First-principles data

According to DFT-r2SCAN, MgZn4O5 (I-4) (remark: or more) has an electrons' least distance to the next band, among the states near their edge of 5.00 eV and an electrons' distance to the next band at their edge of 5.00 eV.